| crystal | system | method | remark | result |
|---|---|---|---|---|
| B1-phase GaN with Mg occupying 16.7% and Zr occupying 16.7% of cation sites | stress-free, Ga32Mg8Zr8N48 SQS supercell, one configuration | r²SCAN+rVV10 | - | effective coordination number of N 5.8; mean bond length of N 2.148 Å |
| solid Sr(C5Me5)2(C4H10O) (C4H10O has SMILES CCOCC) | molecular crystal, space group P212121, 4 formula units per primitive cell, an ordered model of a disordered crystal | r²SCAN-D4//rev-vdW-DF2 | the same calculation in rev-vdW-DF2 missed its lab check on differences between like compounds | static sublimation energy (no vibrations) 128.6 kJ/mol; sublimation enthalpy at 298 K (estimated as the static energy minus 2RT) 123.7 kJ/mol; D4 dispersion part of the static sublimation energy 80.6 kJ/mol |
| aqueous cleavage of the Zn-O bond of Zn(OH)(H2O)2-OGa(OH)2(H2O) (a cluster model of an oxide of In, Ga, Zn or Sn, such as IGZO or ITO) by H2O2 (keeping its O-O bond) | with 3 extra explicit water molecules and 1 M etchant, route where the new group first attaches to the metal | ωB97M-V/SMD//B3LYP-D4 | this method missed its lab check; includes the metal's uptake of water; the metal may hold too few waters; forms with a further bridge, which can be much lower, were left out | Gibbs energy of the reactant complex relative to the separated reactants (25 °C) 0.3 kJ/mol; Gibbs energy of the first transition state relative to the separated reactants (Zn-O forms and 2 H transfers, 25 °C) 18.1 kJ/mol; Gibbs energy of the intermediate relative to the separated reactants (with the bond whole and a new group other than water on the metal, 25 °C) -3.3 kJ/mol; Gibbs energy of the second transition state relative to the separated reactants (Zn-O breaks, 25 °C) 16.8 kJ/mol; Gibbs energy of the product complex relative to the separated reactants (25 °C) 16.4 kJ/mol |
| W(110) with adsorbed W(C2H5)Cl5 | - | rev-vdW-DF2 | some starts fell apart, so it may be short-lived | net Bader charge on the adsorbate -1.14 e; work function change on adsorption (one adsorbate per 1.14 nm²) -0.07 eV; highest harmonic wavenumber of the adsorbate 3008 cm-1 |
| reaction (CH3)2NNH2* → N(CH3)2* + NH2* on Ru(0001) precovered with 1.9 (EtCp) per nm² | 1.59 nm² surface supercell | optB88-vdW//rev-vdW-DF2 | the same calculation in rev-vdW-DF2 missed its lab check on clean surfaces' barriers | activation barrier from the adsorbed reactant 0.21 eV |
| gaseous InF(OH) | name: fluoro(hydroxo)indium | ωB97M-V//ωB97X-D3(BJ) | - | In 5s share of the orbital emptied by vertical ionization 50 %; O 2p share of the orbital emptied by vertical ionization 19 %; In 5p share of the orbital emptied by vertical ionization 14 %; F 2p share of the orbital emptied by vertical ionization 10 %; share of the orbital emptied by vertical ionization that lies outside the free atoms' occupied shells 6 %; root-mean-square radius of the orbital emptied by vertical ionization 1.8 Å |
| a Zn vacancy near the interface of amorphous Al2O3 on amorphous InGaZn4O7 | 2.4 Å into the amorphous InGaZn4O7 from interface 1 | HSE06 hybrid DFT | one site in one model; shallow levels aren't counted; includes a wider rearrangement of the stack | stable charge with the Fermi level at the VBM of amorphous InGaZn4O7 0.00 e; stable charge with the Fermi level at the CBM of amorphous InGaZn4O7 -2 e |
| Si(100)-(2×1) with two H atoms per dimer, one at each end | Ta atom (bonded to 5 F and H) of intact adsorbed TaF5, surface concentration Γ = 0.85 nm⁻² | r²SCAN on r²SCAN+rVV10 geometries | - | Bader charge of Ta (ground state) 3.07 e |